Compound & Case & Method & P(3p) character of the hole left by vertical ionisation [%] & Cl(3p) character of the hole left by vertical ionisation [%] & Sc(3d) character of the hole left by vertical ionisation [%] & C(2p) character of the hole left by vertical ionisation [%] & H(1s) character of the hole left by vertical ionisation [%] & P(3s) character of the hole left by vertical ionisation [%] \\
\hline
gaseous ScCl3(PMe3) & name: trichloro(trimethylphosphine)scandium & ωB97M-V//ωB97X-D3(BJ) & 43 & 18 & 12 & 9 & 7 & 5 \\